Calculated properties

1. Fe3Pd3PtNi2 in Cm: optB88-vdW net magnetization 1.28 μB/atom
2. As2 Cu1 Mn2 O8 in P$\bar{1}$, No. 2, neutral O vacancy (VO) (site 4 of 4), 26-atom simulation cell, with respect to the elemental phases: GGA-PBEsol E$_{form}$ 2.48 eV
3. Co2 Rh1 Sc3 in P4/mmm, No. 123: r²SCAN (remark: doubtful) mean density of states in a window of roughly ±0.2 eV centred on E$_{F}$ 0.304 states/eV per atom
4. Ga1 Sr1 Zn1 in P6$_{3}$/mmc, No. 194, (11$\bar{2}$0) surface plane, film thickness 4.5 Å: HISS+SOC (remark: doubtful: it includes the strain energy of another functional's geometry) surface energy γ 0.81 J/m²
5. Ca1 O3 Sn2 in Pnma, No. 62: MS0 electron effective mass 0.53 m₀
6. La1 Ni4 Si1 in Cmmm, No. 65, neutral Si vacancy (VSi), 36-atom host supercell: HSE mean density of states in a window of roughly ±0.4 eV centred on E$_{F}$ 0.366 states/eV per atom
7. fischesserite Ag$_{3}$AuSe$_{2}$, Pb replacing Au (PbAu), 1 out of 4: optB86b-vdW calculated electronic gap between occupied and empty levels 0.000 eV
8. Mo2 O8 W1 in P$\bar{3}$m1, No. 164, 2D slab, 1L: HSE (remark: doubtful: it includes the strain energy of another functional's geometry) enthalpy of formation -1.88 eV/atom
9. As3 Bi1 in R$\bar{3}$m, No. 166, (0001) surface plane, film thickness 7.3 Å: v2-sregTM calculated VBM–CBM gap 0.00 eV
10. Ca3VN3 in Cmcm, (001) surface, 5.0 Å film: GGA-PBEsol CBM depth below vacuum 2.05 eV
11. Ga2 Hf1 Pd3 in P$\bar{3}$m1, No. 164, neutral Ga vacancy (VGa) (next to 6 Hf and 8 Pd), 36-atom host supercell: r²SCAN mean density of states in a window of roughly ±0.4 eV centred on E$_{F}$ 0.418 states/eV per atom
12. Ag1 Au7 In6 Sn2 in Pmm2, No. 25, Ga replacing Sn (GaSn) (next to 2 Ag and 5 Au), 1 out of 4: r²SCAN substitutional energy -0.05 eV
13. Ca3 Cu8 Ga3 in P$\bar{1}$, No. 2, neutral Cu on the Ca site (CuCa) (15-fold site), 28-atom host supercell: MS-PBEl mean density of states in a window of roughly ±0.4 eV centred on E$_{F}$ 0.374 states/eV per atom
14. Hf1 O8 Ti1 V2, thin film exposing the (100) face, with a thickness of about 10 Å, orientation given in the ordered crystal's own axes: HSE (remark: doubtful) CBM depth below vacuum 6.02 eV
15. Be2 Li1 Na1 Sb2 in P4mm, No. 99: HSE cell volume per atom 20.6 Å³ per atom
16. Ir1 Pt1 Sc2 in Cmmm, No. 65: r²SCAN lattice constant a 6.402 Å, lattice parameter b 6.661 Å, c 3.214 Å
17. yttrium triiodide (YI$_{3}$), Hf replacing Y (HfY) in a sheet, 1 out of 8: HLE16 total spin magnetic moment of the cell 1 μB, largest atomic spin magnetic moment 0.913 μB
18. In5GaAl2As8 in Pm, neutral In vacancy (site 5 of 5), 32-atom cell, from the pure elements: PET-OMat-S (machine-learned potential) E$_{form}$ 2.92 eV
19. ordered Hf$_{0.2}$Ti$_{0.8}$C in I4/mmm, No. 139, (110) surface plane, film thickness 8.7 Å: HSE mean density of states in a window of roughly ±0.2 eV centred on E$_{F}$ 0.111 states/eV per atom
20. Ag2 B1 Ba1 Se4 in I$\bar{4}$2m, No. 121: SevenNet-0 (machine-learned potential) enthalpy of formation -0.65 eV/atom
21. Co4 Ga1 Sc5 in P4/mmm, No. 123, (110) surface plane, film thickness 8.8 Å: HSE (remark: doubtful) degree of spin polarisation around E$_{F}$ -12.39 %
22. N6 Zn1 in C2, No. 5, neutral N vacancy (VN) (site 6 of 8), 42-atom host supercell: GGA-PBEsol total spin magnetic moment of the cell 1 μB, largest atomic spin magnetic moment 0.169 μB
23. As1 Sc4 Se3 in I4/mmm, No. 139: r²SCAN mean density of states in a window of roughly ±0.4 eV centred on E$_{F}$ 0.506 states/eV per atom
24. BaSrCaAg3O6 in Cm: r²SCAN average distance from Sr to its 8 nearest neighbors 2.713 Å, average distance from Ca to its 8 nearest neighbors 2.648 Å